Simulation summary

- cubic RhLu (No. 221): GGA-PBE formation energy from the elements -0.93 eV/atom
- HoCu4In (F-43m): r2SCAN meta-GGA (remark: 4f moments left out) magnetic moment per atom 0.00 μ_B/atom
- trigonal VNbCrO₆ (No. 149): GGA-PBE magnetic moment per atom 0.44 μ_B/atom
- rhombohedral MoLi₂N₂ (No. 160): HSE06 hybrid DFT calculated bandgap energy 1.18 eV
- Hg12Te7 (Amm2): r2SCAN meta-GGA crystal density 8.59 g/cc, energy above the convex hull of competing phases 45 meV per atom, cohesive energy (E_coh) 1.23 eV/atom, density of states at the Fermi level 0.22 per eV per atom
- rhombohedral CaSrS₂ (No. 166): HSE06 hybrid DFT calculated bandgap energy 3.38 eV
- rhombohedral MgCeN₂ (No. 166): r2SCAN meta-GGA volume 13.6 A^3/atom
- orthorhombic Mn₃ZnSe₄ (No. 31): r2SCAN meta-GGA crystal density 4.63 g/cc, energy above the convex hull of competing phases 11 meV per atom, cohesive energy (E_coh) 3.57 eV/atom
- rhombohedral TiSrF₆ (No. 166): r²SCAN+U crystal density 4.00 g/cc, energy above the convex hull of competing phases -71 meV per atom
- κ-AlCo₃C (No. 221), nonmagnetic calculation: r2SCAN meta-GGA formation energy from the elements -0.07 eV/atom
- tetragonal Ni₄FeGdSi₃ (No. 123): r2SCAN meta-GGA compression modulus 165 GPa
- cubic NaSi (No. 218): r2SCAN meta-GGA energy above the convex hull of competing phases -59 meV per atom
- monoclinic AlGa₂Te₃ (No. 8): r²SCAN+rVV10 formation energy from the elements -0.42 eV/atom
- monoclinic V₂Ta₂SrO₁₁ (No. 8): r2SCAN meta-GGA volume 14.8 A^3/atom
- cubic ReK₂Cl₆: PBE0 electronic band gap at the PBE0 level 3.49 eV
- tetragonal Ni₂K₅F₁₁ (No. 99): r²SCAN+U crystal density 3.02 g/cc, energy above the convex hull of competing phases 72 meV per atom
- tetragonal Hg₆Cs₂Te₇ (No. 102): r²SCAN+rVV10 calculated bandgap energy 0.44 eV
- tetragonal WZrSi (No. 139): GGA-PBE formation energy from the elements -0.58 eV/atom
- hexagonal Na₃P, gap: HSE06, wavelength: 589, thickness: 500: r²SCAN with independent particles and HSE06's gap spread in the absorption edge across light polarizations 0.20 eV, α(589 nm) 7.09 per μm, photovoltaic efficiency limit for an absorber thickness of 500 nm 30.9 %, independent-particle electronic dielectric constant 6.43
- monoclinic Bi₂PtRh₃Sb₂ (No. 6), nonmagnetic calculation: r2SCAN meta-GGA crystal density 11.77 g/cc, cohesive energy (E_coh) 4.32 eV/atom, density of states at the Fermi level 0.511 per eV per atom
- orthorhombic RuCrSr₂O₆ (No. 36), transition: Curie: r²SCAN linear response, mean field Curie temperature T_C in the mean-field approximation (linear-response method) 1055 K
- Sr2CoAl2O7 (P-421m): r2SCAN meta-GGA maximum local moment m_max 3.02 Bohr magnetons, volume magnetization μ_0M 0.00 T, E(lowest non-FM order) − E(FM) -28 meV per magnetic atom
- hexagonal SnZnSr (No. 194): r2SCAN meta-GGA magnetic moment per atom 0.00 μ_B/atom
- Ag2NiO2 (P-3m1): r2SCAN meta-GGA maximum local moment m_max 1.55 Bohr magnetons, volume magnetization μ_0M 0.03 T, magnitude of the spin polarisation P at the Fermi energy 35 %
- orthorhombic Fe₂Sr₂O₅ (No. 47): r2SCAN meta-GGA magnetic moment per atom 0.00 μ_B/atom
- Cs2ScBr5 (Cmcm): G0W0 with the Bethe-Salpeter equation (from r²SCAN) calculated optical bandgap at the G0W0/BSE level 4.52 eV, G0W0-BSE energy of the first direct exciton 4.56 eV, calculated exciton binding energy included in the optical gap 1.39 eV
- rhombohedral Fe₆Li₇O₁₃ (No. 148): r²SCAN+U (remark: the magnetic order is undecided) maximum local moment m_max 3.95 Bohr magnetons, volume magnetization μ_0M 0.05 T, E(lowest non-FM order) − E(FM) -81 meV per magnetic atom
- orthorhombic V₂NbFeO₈ (No. 65): r²SCAN+U calculated E_g^dir 0.89 eV
- MgSn(BO3)2 (R-3): r2SCAN meta-GGA electronic dielectric permittivity ε_el (r2SCAN meta-GGA) 3.17
- cubic Sn₂MgF₆ (No. 205): r2SCAN meta-GGA crystal density 3.86 g/cc, energy above the convex hull of competing phases 31 meV per atom, cohesive energy (E_coh) 4.35 eV/atom
- monoclinic IrAsP (No. 14), gap: HSE06, wavelength: 589, thickness: 500: r2SCAN meta-GGA calculated Kane energy at the minimum direct band gap 0.39 eV
- tetragonal Ni₈Nb (No. 139): GGA-PBE volume 11.5 A^3/atom